At the MACE-MPA-0 (machine-learned potential) level, FeCoB in Pbcm (+1.5% uniaxial strain along [001], other dimensions held) shows a strain energy Es of 2.288 meV per atom and a uniaxial stress σ (positive in tension) of 5.531 GPa. At the GGA-PBEsol level, Ba2 O9 Sr1 Ti3 in No. 65 (under biaxial strain of +3% in the (001) plane) shows a strain energy Es of 22.41 meV per atom and a mean biaxial stress (tension positive) of 9.283 GPa. According to GGA-PBEsol, Cd1 O6 Si2 Zn1 in No. 146 (+3% [11̄00] uniaxial strain, lateral dimensions fixed) has a strain energy Es of 9.200 meV per atom and a uniaxial stress σ (positive in tension) of 10.26 GPa. According to SevenNet-l3i5+D3(BJ) (machine-learned potential), In2 S1 Se1 in No. 160 (shear strain of +1.12% between the [11̄00] and [0001] directions) has a strain energy Es of 0.091 meV per atom and a tangential stress of 0.091 GPa. At the non-SCC DFTB (tight binding) level, alpha-quartz silicon dioxide in No. 154 (under biaxial strain of -1.5% in the (0001) plane) shows a strain energy Es of 1.377 meV per atom and a mean biaxial stress (tension positive) of -1.228 GPa. According to MACE-MPA-0 (machine-learned potential), B1 In1 Sb2 in No. 156 (under biaxial strain of +0.8% in the (112̄0) plane) has a strain energy Es of 0.881 meV per atom and a mean biaxial stress (tension positive) of 0.668 GPa. According to r2SCAN+D3(BJ)-ATM, hafnium orthosilicate in No. 187 (+2% biaxial strain parallel to (101̄0), zero out-of-plane strain) has a strain energy Es of 13.65 meV per atom and a mean biaxial stress (tension positive) of 4.610 GPa. At the PBE+D3(BJ) level, Mo1 Nb1 S4 in No. 164 (under biaxial strain of +0.8% in the (0001) plane) shows a strain energy Es of 1.636 meV per atom and a mean biaxial stress (tension positive) of 2.029 GPa. At the PET-OMat-S (machine-learned potential) level, Co1 Ni1 Ru1 Si6 in No. 156 (+2% [112̄0] uniaxial strain, lateral dimensions fixed) shows a strain energy Es of 3.245 meV per atom and a uniaxial stress σ (positive in tension) of 3.847 GPa. According to GGA-PBE, Hg6 Se1 Te6 Zn1 in No. 160 (under biaxial strain of -1% in the (0001) plane) has a strain energy Es of 1.534 meV per atom and a mean biaxial stress (tension positive) of -0.659 GPa. According to Tersoff (force field), 24R-SiC in R3m (+1% biaxial strain in the (0001) plane, other dimensions held) has a strain energy Es of 3.842 meV per atom and a mean biaxial stress (tension positive) of 5.819 GPa. At the SevenNet-0 (machine-learned potential) level, Sr2TiRuO6 in I4/m (+0.8% biaxial strain in the (001) plane) shows a strain energy Es of 1.122 meV per atom and a mean biaxial stress (tension positive) of 1.800 GPa. According to CHGNet 0.3.0 (machine-learned potential), Ag3 Li3 Sn2 in No. 160 (uniaxially strained by -1% along [11̄00]) has a strain energy Es of -1.520 meV per atom and a uniaxial stress σ (positive in tension) of 1.207 GPa. At the GGA-PBEsol level, In1 La2 Ru6 Si3 in No. 25 (uniaxially strained by -3% along [001]) (remark: doubtful) shows a strain energy Es of 5.978 meV per atom. At the SevenNet-l3i5 (machine-learned potential) level, Li2 Se2 V1 in No. 115 (shear strain of +2.25% between the [001] and [100] directions) shows a strain energy Es of 0.424 meV per atom and a tangential stress of 0.288 GPa. According to PET-OMat-S+D3(BJ) (machine-learned potential), Al1 Ga1 O3 in No. 161 (+1.5% biaxial strain parallel to (0001), zero out-of-plane strain) has a strain energy Es of 7.069 meV per atom and a mean biaxial stress (tension positive) of 7.971 GPa. According to PET-OMat-S (machine-learned potential), Cr1 N2 Ti1 in No. 123 (uniaxially strained by -1% along [001]) has a strain energy Es of 1.269 meV per atom and a uniaxial stress σ (positive in tension) of -4.657 GPa. According to PBE+D3(BJ), selenium in No. 152 (shear strain of +1.5% between the [112̄0] and [11̄00] directions) has a strain energy Es of 0.227 meV per atom and a tangential stress of 0.195 GPa. According to GGA-PBEsol, hcp magnesium metal in No. 194 (-2.4% biaxial strain parallel to (112̄0), zero out-of-plane strain) has a strain energy Es of 8.126 meV per atom and a mean biaxial stress (tension positive) of -2.514 GPa. At the LDA level, C1 O6 Si2 in No. 5 (+2.4% [010] uniaxial strain, lateral dimensions fixed) (remark: doubtful) shows a strain energy Es of 2.310 meV per atom. At the RPBE level, hafnium titanate in No. 119 (under biaxial strain of +0.5% in the (110) plane) shows a strain energy Es of 0.371 meV per atom and a mean biaxial stress (tension positive) of 0.901 GPa. At the PET-OMat-S+D3(BJ) (machine-learned potential) level, kesterite-type CZTSe (under biaxial strain of +1% in the (001) plane) shows a strain energy Es of 0.860 meV per atom and a mean biaxial stress (tension positive) of 0.599 GPa. According to GGA-PBE, cubic antiperovskite Na₃OCl (under biaxial strain of -1% in the (001) plane) has a strain energy Es of 0.929 meV per atom and a mean biaxial stress (tension positive) of -0.803 GPa. According to MACE-MPA-0 (machine-learned potential), SrRuO3 in I4/mcm (+1.5% biaxial strain in the (110) plane, other dimensions held) has a strain energy Es of 6.469 meV per atom and a mean biaxial stress (tension positive) of 5.309 GPa.